formula	symmetry	functional	remark	enthalpy of mixing ΔH_mix from the P-1 end members BaPtS6 and BaPdS6 [meV per atom]
Ba2PdPtS12	P-1, no. 2	PBE0-1/3	doubtful: it includes the strain energy of another functional's geometry	0.330